First-principles data

Ti2CaO4 (Cmcm), point defect Cl_{O} (next to 2 Ca and 3 Ti), sublattice concentration 1/24; r2SCAN+rVV10; substitution energy: 4.83 eV
Sc3Rh4Ga (R-3m), Cd substituting for Ga, 1 in 4; r2SCAN+rVV10; density of states within about 0.4 eV of the Fermi level: 0.280 states/eV per atom
Au2Nb (P6/mmm); BLYP; density of states within about 0.2 eV of the Fermi level: 0.323 states/eV per atom; mean Fermi velocity: 5.924 10⁵ m/s
PbO (I4/m), point defect Cu_{Pb}, sublattice concentration 1/12; r2SCAN+rVV10; net spin moment of the cell: 1 μB; largest spin moment on one atom: 0.610 μB
LiH2AsOF6 (Imma), point defect Mg_{Li}, sublattice concentration 1/4; DFT (PBEsol) (remark: doubtful: two programs disagree under PBEsol); substitution energy: -0.41 eV
NiVO4 (C2/c); r2SCAN+rVV10; magnetic moment: 0.17 μB per atom
NaPSe3 (C2/m); HSE06 hybrid DFT; theoretical band gap: 2.18 eV
BiCa2PO6 (Cmc2_1); r2SCAN meta-GGA; formation energy: -2.75 eV per atom
Ge3Si11 (Cm), Mg substituting for Si (site 4 of 11), 4.55% Mg; r2SCAN meta-GGA; lattice constant a: 17.13 Å; lattice constant b: 3.887 Å; lattice constant c: 9.557 Å; mean distance from the doped site to its 4 nearest neighbours: 2.578 Å; change in volume per atom: 2.076 %
Mo2Ta5, (0001) thin film, around 13 Å thick, {111} surface in the parent cubic setting, substitutional V on the outermost Ta sites; HSE06 hybrid DFT (remark: doubtful); work function: 3.85 eV
Sc2Te3 (100) surface (Fddd), 4.1 Å thick film; DFT (PBEsol); electron affinity: 4.28 eV
Ga2Co2Y (I4/mmm); MACE-MPA-0 (machine-learned potential); formation energy: -0.43 eV per atom
Mo2VTiO6 (R3), point defect Sc_{Ti}, sublattice concentration 1/4; r2SCAN meta-GGA (remark: doubtful); net spin moment of the cell: 5.02 μB; largest spin moment on one atom: 1.726 μB
In2AlBSb4 (Pmm2), Sn substituting for In, 1 in 8; HSE06 hybrid DFT; theoretical widest gap near the Fermi level: 0.297 eV; theoretical gap between filled and empty levels: 0.000 eV
PtHf2S3Se3, point defect V_{S}[0] (site 2 of 3) in a sheet, 27-atom simulation cell, with respect to the elemental phases; DFT (PBEsol); formation energy: 1.73 eV
stibnite Sb2S3 (Pnma), Ge substituting for S (2-fold site), 1 in 24; GW (G0W0@r2SCAN); theoretical widest gap near the Fermi level: 1.319 eV; theoretical gap between filled and empty levels: 1.319 eV; vs measured: undoped Sb2S3 (antimonite, Pnma): band gap = 1.7 eV
InAu2Ti3 (P4/mmm); TASK; density of states within about 0.4 eV of the Fermi level: 0.643 states/eV per atom; spin polarisation near the Fermi level: 17.76 %; largest spin moment on one atom: 1.182 μB
A15 Mo3Si, point defect Pd_{Si}, sublattice concentration 1/8; BLYP; density of states within about 0.4 eV of the Fermi level: 0.502 states/eV per atom
La2NiS (Cmcm), (001) surface, 6.2 Å film; HISS; work function: 2.78 eV
MnSb2S4 (P-1); v2-sregTM (remark: not the ground state); largest spin moment on one atom: 4.305 μB
Al4Pt2Co (10-11) surface (R-3m), 10.7 Å thick film; vdW-DF3-opt1; work function: 4.31 eV
Al2MnTi (110) surface (P4/mmm), 3.9 Å thick film; r2SCAN meta-GGA; magnetic moment: 1.17 μB per atom
Pb3S2Te (P-1), point defect V_{Pb}[0] (next to 5 S and 1 Te), 24-atom simulation cell, with respect to the elemental phases; DFT-LDA (remark: doubtful: it includes the strain energy of another functional's geometry); formation energy: 2.24 eV
PtAu2Zn (P4/mmm); r2SCAN meta-GGA; lattice constant a: 3.962 Å; lattice constant c: 4.049 Å
NiC4N2H8O4 (C2/m), 2D form, number of layers: 2; r2SCAN+rVV10; electron effective mass: 2.83 electron masses
PtRh2Mn3 (P-3m1); r2SCAN meta-GGA; lowest optical phonon at the zone centre (negative if imaginary): 74.42 cm⁻¹
Zr4N (Pm-3m), O substituting for N, 1 in 8; r2SCAN meta-GGA; substitution energy: -2.16 eV
YTe2 (100) surface (P4/nmm), 15.3 Å thick film; r2SCAN+SOC (remark: doubtful); density of states within about 0.2 eV of the Fermi level: 0.290 states/eV per atom
Sr2PtZn (P21/m); r2SCAN meta-GGA; density of states within about 0.2 eV of the Fermi level: 0.515 states/eV per atom
PdRu3Ti8 (P4/mmm); r2SCAN meta-GGA; density of states within about 0.4 eV of the Fermi level: 0.863 states/eV per atom
Zn2Ni3Ba (P6/mmm); r2SCAN meta-GGA; lattice constant a: 5.413 Å; lattice constant c: 3.826 Å
PtSbAs (001) surface (P2_13), 6.2 Å thick film; N12-SX; theoretical smallest direct gap: 0.730 eV